First-principles data

Within DFT (LDA), Se substituting for I (3-fold site) in SrIn2I4 (C2/m) (1 in 20) is found to have a calculated largest gap near E<sub>F</sub> of 1.645 eV and a calculated energy separation between the highest filled and lowest empty states of 0.000 eV.

A Cd substitutional on Zn (next to 8 Sc and 6 Zn) in Fe1 Sc5 Zn4 (P4/mmm) (1 in 16) was studied in OFR2, where its near-Fermi-level density of states (DOS, window half-width ≈ 0.4 eV) equals 0.763 states/eV per atom.

Within DFT-PBEsol, Cd1 Hg2 S3 (Imm2) is found to have a softest optical mode frequency at q = 0 (negative if unstable) of 26.80 cm^-1.

SrCa2Te3 (Immm) was studied in r²SCAN+D3(BJ)-ATM, where its V/N equals 33.6 Å³/atom.

Within DFT (LDA), a neutral In antisite on the Au site (site 2 of 2) in Au4 In1 Sb1 (P2/c) (24-atom cell) is found to have a near-Fermi-level density of states (DOS, window half-width ≈ 0.4 eV) of 0.355 states/eV per atom.

Co2 V2 Zn1 (100) (P4/mbm) (10.1 Å film) was studied in DFT (r2SCAN) (remark: doubtful), where its surface formation energy equals 2.53 J/m2.

Within SOGGA, Cr2 O8 Sr3 (100) (C2) (12.9 Å film) is found to have a magnetization M of 0.15 Bohr magnetons per atom.

Within DFT-PBEsol, a neutral Cu monovacancy in Al4 Cu1 Ti5 (P4/mmm) (40-atom cell) is found to have a near-Fermi-level density of states (DOS, window half-width ≈ 0.4 eV) of 0.933 states/eV per atom.

Within PET-MAD-S 1.6 (machine-learned potential), Ba3 Po1 Se2 (P-3m1) is found to have a V/N of 39.3 Å³/atom.

The (110) surface of B2 ScZn (Pm-3m) (14.0 Å film) was studied in DFT (LDA), where its vacuum work function equals 4.04 eV.

Within hybrid DFT (HSE06), a Ta substitutional on Ti in Al2 Co4 Nb1 Ti1 (P-4m2) (1 in 4) is found to have a near-Fermi-level density of states (DOS, window half-width ≈ 0.4 eV) of 0.573 states/eV per atom.

Within DFT-PBEsol, a neutral Cl monovacancy in Cd1 Cl6 Cr1 Tl1 (P312) (27-atom cell) is found to have a calculated largest gap near E<sub>F</sub> of 0.660 eV and a calculated energy separation between the highest filled and lowest empty states of 0.218 eV.

Sn1 Ti3 (100) (I4/mmm) (4.0 Å film) was studied in hybrid DFT (HSE06) (remark: doubtful: it includes the strain energy of another functional's geometry), where its surface formation energy equals 1.74 J/m2.

Within DFT-PBEsol, a neutral Au antisite on the Zn site in Au4 Mg1 Sc1 Zn2 (R-3m) (32-atom cell) is found to have a near-Fermi-level density of states (DOS, window half-width ≈ 0.4 eV) of 0.336 states/eV per atom.

The (110) surface of MnAgZn (P4/nmm) (7.9 Å film) was studied in optPBE-vdW, where its near-Fermi-level density of states (DOS, window half-width ≈ 0.2 eV) equals 0.813 states/eV per atom.

Within hybrid DFT (HSE06), Ba1 Mn1 P2 S8 (P-3) is found to have a calculated bandgap energy of 0.62 eV.